rock-salt GaTe in Fm-3m was studied in PBEsol with the coupling to phonons, where its Sommerfeld constant γ equals 2.79 mJ/(mol K²).
Within DFT (r2SCAN), hexagonal Au₂Ta in P6/mmm is found to have a volume of 17.1 Å³ per atom.
Within a constant relaxation time in r²SCAN with spin-orbit coupling, hexagonal AuCaAs in P6₃/mmc (temperature: 300, doping: 20) is found to have a Seebeck coefficient at 300 K and an electron concentration of 10²⁰ cm⁻³ in the constant relaxation time approximation of -27 uV/K and a Seebeck coefficient at 300 K and a hole concentration of 10²⁰ cm⁻³ in the constant relaxation time approximation of 20 uV/K.
trigonal Sn₂Bi₂PoTe₄ in P3̄m1 was studied in optB86b-vdW, where its formation energy per atom equals -0.23 eV per atom.
trigonal GeAsTe₄I₃ in P3m1 was studied in hybrid DFT (HSE06), where its calculated band gap E_g equals 1.01 eV.
TlFeSe2 in C2/m was studied in DFT (r2SCAN), where its m_h* along the heaviest direction equals 3.96 mₑ, its separation ΔE between the top valence band and the next lower band at the hole band edge equals 0.33 eV, its smallest vertical gap to the next band up among states near the conduction band edge equals 0.00 eV and its minimum splitting between the top two valence bands near the VBM equals 0.12 eV.
hexagonal BeZrSi in P6̄m2 was studied in DFT (r2SCAN), where its minimum over directions of the r2SCAN phonon-limited resistivity ρ at 300 K equals 12.93 micro-ohm cm, its r2SCAN electrical resistivity anisotropy ratio (max/min) equals 1.13, its r2SCAN electron-phonon resistivity at 77 K in the Ziman approximation equals 1.16 micro-ohm cm, its r2SCAN phonon-limited TCR at 300 K equals 0.44 % per K, its Drude relaxation time at 300 K (r2SCAN) equals 63.9 fs and its plasma energy ħω_p (r2SCAN) equals 2.34 eV.
InSeCl in Cm was studied in r²SCAN with spin-orbit coupling, where its valence-band-edge valley splitting calculated with r²SCAN equals 37 meV.
Within DFT (PBE), CaZnGa4 in P-6m2 is found to have a crystallographic density D_x of 5.22 g/cm3, an energy relative to the most stable decomposition products of 117 meV per atom, an energy of cohesion of 2.44 eV per atom and a DOS at the Fermi level of 0.40 per eV per atom.
Within r²SCAN+rVV10, hexagonal BiBaRb in P6₃/mmc is found to have a volume of 41.4 Å³ per atom.
Within r²SCAN+rVV10, rhombohedral AgRb₂SbI₆ in R3̄ is found to have a formation energy per atom of -0.89 eV per atom.
cubic ZnPtGe in F4̄3m was studied in r²SCAN with the coupling to phonons, where its electronic specific heat coefficient γ calculated with r2SCAN equals 5.94 mJ/(mol K²).